Computed values

Q: What does optB86b-vdW give for MoVN2 (P-6m2) (in the NbVN2 lattice)?
A: The computed VBM–CBM gap is 0.00 eV.

Q: What does HSE06@PBE give for PbZnS2 (P-4m2)?
A: The computed direct band gap is 2.206 eV.